Crystal & Space group & Case & Method & Remark & Result \\
\hline
reaction NiCp2* → Ni(Cp)* + (Cp)* on Ni/Si-terminated NiSi(111) precovered with 3.9 I per nm² & - & A = 1.54 nm² & harmonic transition-state theory on RPBE//rev-vdW-DF2 & the layer rearranges into a higher form than its reference, and a lower one may exist; DFT didn't follow the whole path; may be too fast, as any rise to the separated fragments isn't counted; the reactant is unbound in this method, so this means little & log10 of the rate constant of the forward reaction in s⁻¹ at 200 °C -6.3; log10 of the rate constant of the forward reaction in s⁻¹ at 300 °C -3.0; log10 of the rate constant of the forward reaction in s⁻¹ at 400 °C -0.6 \\
adsorbate-free Co(0001) surface & - & ordered monolayer of the carboxylic acid C12H22O2 (R-COOH → RCOO* + ½ H2, R = undec-10-enyl), areal density 5.44 nm⁻², 2-molecule supercell & r2SCAN+rVV10 on rev-vdW-DF2 geometries & not checked against measurements; uncertain by about 0.2 μB & change in the ferromagnetic slab's spin magnetic moment on monolayer formation 0.2 μB per molecule \\
HfO$_{2}$ & Pca2$_{1}$ & Ti atom occupying a Hf lattice site complexed with a vacant O site, charge +1, spin 1/2, on the O site with 4 Hf at a mean 2.18 Å, about C1 symmetry, nucleus: Ti with 6 O at 1.91 to 2.30 Å, part of the defect and with the most spin & PBEsol on HSE06 geometries & transition-metal guests' couplings missed their lab check; much of the isotropic part may be the PAW potential's error; the electron may be partly the host's own; the orbital term is left out, and may be large & isotropic hyperfine parameter a for ⁴⁷Ti 13.4 MHz \\
an extra S atom in amorphous WN & - & mean over cells, without zero-point energy & r2SCAN & not checked against measurements; an unconverged hop may be higher; the glass itself settled at a site, which makes this unsure; a most stable site has a host atom moved to another place, and a lower one may have been missed; for H in metallic glasses such barriers are mostly above the measured ones; a learned potential made the glass & diffusion activation energy E$_{D}$ 4.92 eV \\
bare (10$\bar{1}$0) face of AlN & - & Cl atom (in Cl4Si2; bonded to Si; one of 2 alike) of reacted Si2Cl6 (split into Cl4Si2 (on Al and N) and 2 × Cl (on Al)), adsorbed at an areal density of 1.08/nm² & r2SCAN+rVV10 & other products may be lower & d(Cl–Si) 2.02 Å; height above the topmost non-hydrogen atom of the adsorbate-free surface 3.4 Å \\
reaction of the OH⁻ anion with InCl$_{2}$(H$_{2}$O)–NH$_{2}$ (model compound for InN) that cleaves the In–N linkage in water & - & microsolvated by 3 additional H2O, c(etchant) = 1 mol/L, bond hydrolysis & r2SCAN-D4/SMD//B3LYP-D4 & this method missed its lab check; includes the metal's uptake of water; the metal may hold too few waters & relative Gibbs energy of the post-reaction complex (25 °C, separated reactants as zero) -25.5 kJ/mol \\
single-layer h-BN & - & reaction ZnEt2 → ZnEt* + Et* (dissociative adsorption), simulation cell of area 1.35 nm² & r2SCAN+rVV10 & this method missed its lab check on barriers & E(TS) − E(adsorbed reactants) 1.40 eV; TS energy relative to isolated reactants 0.91 eV; barrier ΔE‡ to the back reaction 0.10 eV; overall kinetic barrier (largest E$_{later}$ − E$_{earlier}$ over all pairs of states) 1.40 eV \\
the product complex of the gas-phase abstraction Al(C2H5)3 + NH2 → Al(C2H4)(C2H5)2 + NH3 & - & doublet & ωB97X-D3(BJ) & - & d(C–H) for the bond broken by the reaction 2.49 Å; C-H Mayer bond order (bond broken by the reaction) 0.08; N-H internuclear distance for the bond formed in going from reactants to products 1.02 Å; N-H MBO (bond formed on reaction) 0.93 \\